GaPSc2 (Cmcm) | HISS | DOS within ~0.2 eV of EF 0.333 states/eV per atom
GePd2Sb (Pmc2_1), using the Rh2GeSb cell parameters | TPSS | DOS within ~0.2 eV of EF 0.448 states/eV per atom